Simulation summary

Compound, Symmetry, System, Theory, Remark, Result
ordered In0.875Al0.125P, "F-43m, No. 216", -, HSE06, -, volume 25.0 Å³ per atom
(0001)-oriented HgPb4 surface, "R-3m, No. 166", -, RPBE, relaxed again to a volume 8% larger than its try's, adsorption energy of H by RPBE 0.92 eV
ClSc, "R-3m, No. 166", -, rev-vdW-DF2, -, energy of formation -1.58 eV per atom
Ba3O9Sc2W, "P-3m1, No. 164", element: O, r²SCAN, -, mean screening shift of O 1s 1.33 eV